First-principles data

hexagonal NbSSe [P63mc, hexagonal] was studied in PBE+D3(BJ), where its calculated bandgap energy equals 0.00 eV. A two-dimensional structure of Bi2Se2Te was studied in LDA, where its E_vac − E_CBM equals 4.98 eV. tetragonal lead zirconium tantalum oxide (Pb2ZrTaO6) [P4/mmm, tetragonal] (P = 8 GPa) was studied in r2SCAN, where its average volume per atom equals 13.4 A^3/atom. Within rev-vdW-DF2, Cd2PI [P3m1] (-1.6% biaxial strain in the (0001) plane) (remark: without LO-TO splitting) is found to have a top zone-centre optical mode of 291 1/cm. Within MACE-MPA-0+D3(BJ) (machine-learned potential), Lu2InGaO6 [P-6m2] is found to have an arithmetic mean of the Voigt and Reuss shear moduli of 66.18 GPa, a polycrystalline Young's modulus (Hill) of 174.9 GPa, an elastic constant C11 of 250.3 GPa, an elastic constant C12 of 134.9 GPa, an elastic constant C13 of 123.1 GPa and an elastic constant C33 of 214.2 GPa. tetragonal copper zinc zirconium sulfide (Cu2ZnZrS4) [I-42m, tetragonal] (uniaxial [001] strain of -1.5%) was studied in PBEsol, where its average transverse strain equals 0.594 %. Within r2SCAN, rhombohedral indium aluminum phosphide (InAlP2) [R3m, rhombohedral] (uniaxial [11-20] strain of -2.4%) is found to have an electron effective mass m* of 0.36 m_e. Within PBEsol, tetragonal tungsten molybdenum oxide (W3MoO12) [P4, tetragonal] (remark: doubtful) is found to have an electron effective mass m* of 0.24 m_e.